Computed values

| Compound | Case | Functional | Remark | Result |
|---|---|---|---|---|
| unsupported (011) nanosheet comprising 8 cationic layers of orthorhombic Pca21-Hf0.5Zr0.5O2 | polar c axis, alternating Hf/Zr planes, (1×2) surface cell, 1 O²⁻ added to the positive face and as many removed from the negative face per 75 Å² | r2SCAN+rVV10 | not checked against measurements | cation Bader charge averaged over cation layer 1 (layer 1 at the positive polar face) 2.59 e; cation Bader charge averaged over cation layer 2 (layer 1 at the positive polar face) 2.66 e; cation Bader charge averaged over cation layer 3 (layer 1 at the positive polar face) 2.67 e; cation Bader charge averaged over cation layer 4 (layer 1 at the positive polar face) 2.67 e; cation Bader charge averaged over cation layer 5 (layer 1 at the positive polar face) 2.67 e; cation Bader charge averaged over cation layer 6 (layer 1 at the positive polar face) 2.66 e |
| freestanding ZrO2 membrane with (100) faces and 8 cation layers, derived from the tetragonal P42/nmc polymorph | hkl in the 3.6 × 3.6 × 5.2 Å cell setting, 1×2 surface supercell, pristine surfaces | r2SCAN+rVV10 | not checked against measurements; it may have no barrier to the lower form; only metastable | mean cation q_Bader (cation layer 1 from the higher-E_vac face) 2.61 e; mean cation q_Bader (cation layer 2 from the higher-E_vac face) 2.66 e; mean cation q_Bader (cation layer 3 from the higher-E_vac face) 2.69 e; mean cation q_Bader (cation layer 4 from the higher-E_vac face) 2.68 e; mean cation q_Bader (cation layer 5 from the higher-E_vac face) 2.69 e; mean cation q_Bader (cation layer 6 from the higher-E_vac face) 2.68 e |
| vacuum-separated HfO2 (110) slab containing 8 cation layers and constructed from the monoclinic structure (space group P21/c) | under +3% biaxial strain, clean surfaces | r2SCAN+rVV10 | not checked against measurements | mean Bader charge of the cations in cation layer 1, counted inward from the surface and averaged over the two faces 2.58 e; mean Bader charge of the cations in cation layer 2, counted inward from the surface and averaged over the two faces 2.64 e; mean Bader charge of the cations in cation layer 3, counted inward from the surface and averaged over the two faces 2.65 e; mean Bader charge of the cations in cation layer 4, counted inward from the surface and averaged over the two faces 2.66 e |